Simulation summary

Q: What does DFT-LDA give for SnAgNi2 (space group Amm2) (remark: doubtful: it includes the strain energy of another functional's geometry)?
A: The enthalpy of formation is -0.01 eV per atom.

Q: What does GGA-PBEsol give for Bi4Ag2Mg2Sr3 (space group P-3m1)?
A: The enthalpy of formation is -0.62 eV per atom.

Task: estimate the HSE result for SnLa4Mg3 (space group R-3m) (remark: doubtful: it includes the strain energy of another functional's geometry).
Answer: enthalpy of formation -0.38 eV per atom

Task: estimate the GGA-PBEsol result for InZr4MgC2 (space group P-6m2).
Answer: enthalpy of formation -0.64 eV per atom